First-principles data

At the HSE06 level, Ge_Al-La_Al in α-alumina (charge +2, spin 1/2, about C1 symmetry, nucleus: O with 3 Al at 1.87 to 1.94 Å, 1 O at 2.09 Å and 1 La at 2.21 Å, 2.09 Å from the atom with the most spin) shows a net p spin on the atom (in its PAW sphere) of 0.311 electrons.
At the HSE06 level, Ga_Hf-N_O in ordered Hf₀.₅Zr₀.₅O₂ in #7 (polar orthorhombic phase, Hf and Zr in alternate (001) planes, charge -1, spin 1/2, on the O site with 2 Hf and 1 Zr at a mean 2.11 Å, about C1 symmetry, nucleus: N with 1 Ga at 1.95 Å, 1 Hf at 2.22 Å and 1 Zr at 2.25 Å, part of the defect and with the most spin) (remark: this charge is never the stable one) shows a net p spin on the atom (in its PAW sphere) of 0.546 electrons.
According to HSE06, Cr on La's site in hexagonal La2O3 in P-3m1 (charge -2, spin 5/2, about C1 symmetry, nucleus: O with 3 La at 2.35 to 2.36 Å and 1 Cr at 2.63 Å, 2.63 Å from the atom with the most spin) (remark: this charge is never the stable one; the ground state is unsure) has a net p spin on the atom (in its PAW sphere) of 0.005 electrons.
At the HSE06 level, Si_Hf-Hᵢ in hafnium silicate (HfSiO₄) in #141 (charge 0, spin 1/2, about C1 symmetry, nucleus: O with 1 Si at 1.61 Å and 1 Hf at 2.05 Å, 2.47 Å from the atom with the most spin) (remark: this charge is never the stable one) shows a net p spin on the atom (in its PAW sphere) of 0.028 electrons.
According to HSE06, Zr_Y-Zr_Y in cubic yttrium oxide in #206 (charge -1, spin 1/2, on the Y site with 6 O at a mean 2.28 Å and the Y site with 6 O at a mean 2.28 Å, about C1 symmetry, nucleus: O with 4 Y at 2.24 to 2.34 Å, 4.05 Å from the atom with the most spin) has a net p spin on the atom (in its PAW sphere) of 0.009 electrons.
According to HSE06, Al_Zr-Ga_Zr in m-zirconia (charge -1, spin 1/2, about C1 symmetry, nucleus: O with 1 Al at 1.94 Å and 1 Zr at 2.23 Å, with the most spin) (remark: this charge is never the stable one) has a net p spin on the atom (in its PAW sphere) of 0.662 electrons.
At the HSE06 level, B_N-O_N in h-boron nitride (at the measured lattice, charge 0, spin 1/2, about C1 symmetry, nucleus: N with 3 B at 1.44 to 1.45 Å, 3.27 Å from the atom with the most spin, the higher in isotropic coupling's size of 2 such) shows a net p spin on the atom (in its PAW sphere) of 0.012 electrons.
At the HSE06 level, Re_Si in α-quartz silica (charge +1, spin 1, about C2 symmetry, nucleus: O with 1 Si at 1.66 Å and 1 Re at 1.83 Å, 1.83 Å from the atom with the most spin, mean of 2 alike) shows a net p spin on the atom (in its PAW sphere) of 0.107 electrons.
According to HSE06, Ti_Al-Zn_Al in wurtzite aluminum nitride (charge +1, spin 1/2, about Cs symmetry, nucleus: N with 3 Al at 1.85 to 1.88 Å and 1 Zn at 1.95 Å, 3.29 Å from the atom with the most spin, mean of 2 alike) has a net p spin on the atom (in its PAW sphere) of 0.049 electrons.
According to HSE06, Ga on Sn's site next to Nb on Sn's site in rutile SnO2 in P42/mnm (charge +1, spin 1/2, about Cs symmetry, nucleus: O with 1 Ga at 2.17 Å and 2 Sn at 2.19 to 2.21 Å, with the most spin) has a net p spin on the atom (in its PAW sphere) of 0.719 electrons.
According to HSE06, Mg on Hf's site next to a vacancy of O in HfO2 in Pca21 (charge +1, spin 1/2, on the O site with 3 Hf at a mean 2.10 Å, about C1 symmetry, nucleus: O with 2 Hf at 2.14 to 2.24 Å and 1 Mg at 2.24 Å, with the most spin) (remark: this charge is never the stable one; the electron may be partly the host's own) has a net p spin on the atom (in its PAW sphere) of 0.672 electrons.
According to HSE06, Sb_Ga in β-gallium oxide in #12 (charge +1, spin 1/2, on the Ga site with 6 O at a mean 2.00 Å, about Cs symmetry, nucleus: O with 3 Ga at 1.89 to 2.12 Å and 1 Sb at 2.17 Å, 2.17 Å from the atom with the most spin, mean of 2 alike) (remark: this charge is never the stable one) has a net p spin on the atom (in its PAW sphere) of 0.068 electrons.
According to HSE06, Mn_Ti in rutile (titanium dioxide) (charge 0, spin 3/2, about D2h symmetry, nucleus: O with 1 Mn at 1.93 Å and 2 Ti at 1.94 to 1.99 Å, 1.93 Å from the atom with the most spin, mean of 2 alike) has a net p spin on the atom (in its PAW sphere) of -0.018 electrons.
At the HSE06 level, P_Si in zircon-type ZrSiO₄ (charge -2, spin 1/2, about C1 symmetry, nucleus: O with 2 Zr at 1.92 to 2.02 Å, 2.67 Å from the atom with the most spin) (remark: this charge is never the stable one) shows a net p spin on the atom (in its PAW sphere) of 0.009 electrons.
At the HSE06 level, F_O-O_N in sinoite (disilicon dinitride oxide) (charge +1, spin 1/2, about C1 symmetry, nucleus: N with 3 Si at 1.71 to 1.75 Å, 1.71 Å from the atom with the most spin) (remark: this charge is never the stable one) shows a net p spin on the atom (in its PAW sphere) of 0.033 electrons.
According to HSE06, Be_Ga-Mg_Ga in wurtzite gallium nitride in #186 (charge -1, spin 1/2, about C1 symmetry, nucleus: N with 1 Be at 1.83 Å, 2 Ga at 1.96 to 1.97 Å and 1 Mg at 2.21 Å, with the most spin) has a net p spin on the atom (in its PAW sphere) of 0.456 electrons.
According to HSE06, Ga_Mg-Va_Mg in periclase (magnesium oxide) (charge 0, spin 1/2, about Cs symmetry, nucleus: O with 6 Mg at 2.08 to 2.14 Å, 2.94 Å from the atom with the most spin, mean of 2 alike) (remark: HSE06, which gave the structure, may spread the hole too far) has a net p spin on the atom (in its PAW sphere) of 0.024 electrons.
According to HSE06, N_O-S_O in B4 zinc oxide (charge 0, spin 1/2, about Cs symmetry, nucleus: N with 4 Zn at 1.97 to 1.98 Å, part of the defect and with the most spin) has a net p spin on the atom (in its PAW sphere) of 0.453 electrons.
At the HSE06 level, Tc on Si's site in beta-Si3N4 in P63/m (charge -2, spin 1/2, about C1 symmetry, nucleus: N with 2 Si at 1.64 to 1.65 Å and 1 Tc at 1.96 Å, 1.96 Å from the atom with the most spin) shows a net p spin on the atom (in its PAW sphere) of 0.015 electrons.
At the HSE06 level, Si_C-Oᵢ in 4H-silicon carbide (4H polytype, charge +1, spin 1/2, on the quasi-cubic site of C, about C1 symmetry, nucleus: O with 3 Si at 1.63 to 1.96 Å, part of the defect, 1.63 Å from the atom with the most spin) (remark: this charge is never the stable one) shows a net p spin on the atom (in its PAW sphere) of 0.056 electrons.